Calculations on BaSr3Sn4O12 (P4/mmm) with rigid-ion Morse (force field) (remark: without LO-TO splitting) yield an ω$_{max}$(Γ) of 738 1/cm.

Calculations on HfZr2Pd (P4/mmm) with PBEsol (remark: without LO-TO splitting) yield an ω$_{max}$(Γ) of 188 1/cm.